* NaLiSn4As4 in No. 10, (001) plane strained biaxially by +1.6%: PET-OMAD-S (machine-learned potential) ΔE vs. the undeformed cell 3.530 meV per atom, mean biaxial stress (tension positive) 1.420 GPa
* Zr3Nb2O10 in No. 12, [100] axis strained by -2.4%, remaining dimensions unchanged: MACE-MPA-0 (machine-learned potential) ΔE vs. the undeformed cell 6.687 meV per atom, uniaxial stress (+ tensile, − compressive) -8.192 GPa
* YbMg2Sb2 in No. 164, (0001) plane strained biaxially by -1.5%: PBEsol (remark: 4f levels left out) ΔE vs. the undeformed cell 4.048 meV per atom, mean biaxial stress (tension positive) -1.601 GPa
* Ba2ZrTiO6 in No. 123, -1.6% [110] uniaxial strain: PBEsol ΔE vs. the undeformed cell 3.002 meV per atom, uniaxial stress (+ tensile, − compressive) -4.216 GPa
* Ga3V3N8 in P-6, +2% biaxial strain in the (0001) plane, other dimensions held: PBEsol ΔE vs. the undeformed cell 10.11 meV per atom, mean biaxial stress (tension positive) 6.510 GPa
* Mg14SiBi in No. 38, ε_biax = +1.5% in the (001) plane, all other strains zero: PET-OMAD-S (machine-learned potential) ΔE vs. the undeformed cell 2.714 meV per atom, mean biaxial stress (tension positive) 1.262 GPa
* Pt2NiGe2 in Amm2, -0.5% uniaxial strain along [100]: MACE-MPA-0 (machine-learned potential) ΔE vs. the undeformed cell 0.171 meV per atom, uniaxial stress (+ tensile, − compressive) -0.717 GPa
* Ti3Ta3Ru4Cu2 in No. 164, (0001) plane strained biaxially by +1.2%: PET-OMAD-S (machine-learned potential) ΔE vs. the undeformed cell 4.045 meV per atom, mean biaxial stress (tension positive) 3.648 GPa
* BaCaF4 in P4/mmm, +3% biaxial strain in the (001) plane: PBE ΔE vs. the undeformed cell 9.542 meV per atom, mean biaxial stress (tension positive) 3.152 GPa
* hafnium dioxide (HfO2) in No. 12, ε_biax = +1.6% in the (100) plane, all other strains zero: vdW-DF2 ΔE vs. the undeformed cell 8.512 meV per atom, mean biaxial stress (tension positive) 5.358 GPa
* In7GaAs8 in Pm, -2.25% biaxial strain in the (001) plane, other dimensions held: LDA ΔE vs. the undeformed cell 13.46 meV per atom, mean biaxial stress (tension positive) -3.697 GPa
* InGaPAs in R3m, +1% biaxial strain in the (0001) plane, other dimensions held: PBEsol ΔE vs. the undeformed cell 2.115 meV per atom, mean biaxial stress (tension positive) 1.477 GPa
* wurtzite InN in P63mc, +0.75% uniaxial strain along [1-100]: PET-OMat-S (machine-learned potential) ΔE vs. the undeformed cell 0.422 meV per atom, uniaxial stress (+ tensile, − compressive) 1.119 GPa
* Mn3Ni3Sn2 in No. 6, [100] axis strained by +2.4%, remaining dimensions unchanged: MACE-MPA-0 (machine-learned potential) ΔE vs. the undeformed cell 4.044 meV per atom, uniaxial stress (+ tensile, − compressive) 3.584 GPa
* LaBrCl2 in No. 6, -1.5% [100] uniaxial strain: PBEsol ΔE vs. the undeformed cell 0.656 meV per atom, uniaxial stress (+ tensile, − compressive) -0.517 GPa
* MgZn3O4 in No. 156, (0001) plane strained biaxially by +2%: rigid-ion Morse (force field) ΔE vs. the undeformed cell 4.279 meV per atom, mean biaxial stress (tension positive) 2.647 GPa
* Ga2BAs3 in Imm2, -1% biaxial strain in the (010) plane: PBE ΔE vs. the undeformed cell 2.336 meV per atom, mean biaxial stress (tension positive) -1.786 GPa
* FeCoPdNi in Pmmm, -1.5% biaxial strain in the (100) plane: CHGNet 0.3.0 (machine-learned potential) ΔE vs. the undeformed cell 0.972 meV per atom, mean biaxial stress (tension positive) -0.840 GPa
* HfZrS2Se2 in No. 156, (0001) plane strained biaxially by -1.2%: PET-MAD-S 1.6+D3(BJ) (machine-learned potential) ΔE vs. the undeformed cell 3.211 meV per atom, mean biaxial stress (tension positive) -1.821 GPa
* IrCoSi2 in No. 4, +1.2% [001] uniaxial strain: PBE ΔE vs. the undeformed cell 0.756 meV per atom, uniaxial stress (+ tensile, − compressive) 1.635 GPa
* TaNbN2 in No. 12, -0.8% [100] uniaxial strain: CHGNet 0.3.0 (machine-learned potential) ΔE vs. the undeformed cell 0.129 meV per atom, uniaxial stress (+ tensile, − compressive) -0.538 GPa
* wurtzite cadmium(II) sulfide in No. 186, (10-10) plane strained biaxially by +2%: Stillinger-Weber (force field) ΔE vs. the undeformed cell 8.022 meV per atom, mean biaxial stress (tension positive) 2.523 GPa
* In4Ga2P3As3 in Cm, +1.8% shear strain between [001] and [010]: PBEsol ΔE vs. the undeformed cell 0.572 meV per atom, shear stress τ 0.409 GPa
* Mn5Fe5B4Si2 in Cm, -3% biaxial strain in the (001) plane, other dimensions held: PBEsol (remark: doubtful) ΔE vs. the undeformed cell 26.68 meV per atom